Simulation summary

| Formula | Space group | Case | Functional | Remark | Result |
|---|---|---|---|---|---|
| hexagonal TiBaSe$_3$ | - | -2% uniaxial strain along [0001] | PET-OMAD-S (machine-learned potential) | - | E(ε) − E(0) 2.686 meV per atom; stress along the uniaxial loading direction (positive for tension) -1.783 GPa |
| V$_2$TaP$_3$ | #71 | at 3 GPa | DFT (r2SCAN) | - | D(E) averaged from about 0.2 eV below to about 0.2 eV above E$_F$ 0.785 states/eV per atom |
| Pb$_5$Sn$_2$Si | #25 | - | DFT (LDA) | - | D(E) averaged from about 0.2 eV below to about 0.2 eV above E$_F$ 0.229 states/eV per atom |
| UNaO$_4$ | #166 | - | DFT (r2SCAN) | without LO-TO splitting | ω$_{max}$(Γ) 756 cm-1 |
| FeMoV$_2$ | #225 | - | DFT-PBEsol | - | cell volume per atom 12.6 Å^3/atom |
| VKCs$_2$Br$_6$ | #225 | spins ferromagnetic | WC | - | spin polarization near the Fermi level 100 %; largest local spin magnetic moment μ$_{spin}$ 1.808 Bohr magnetons |
| Co2NiCu5 | C2/m | - | DFT-PBEsol | - | unit cell dimension a 5.297 Å; lattice constant b 8.229 Å; c-axis length 4.807 Å; mass per unit volume 9.305 g/cm3; mean nearest-neighbour distance 2.404 Å; ∠(a, c) of the conventional cell 122.7 deg |
| ordered Mg$_{0.5}$Hg$_{0.5}$O | #59 | - | SevenNet-l3i5 (machine-learned potential) | - | lowest q = 0 optical phonon frequency ν$_{opt}$ (minus sign if imaginary) 43.81 cm-1 |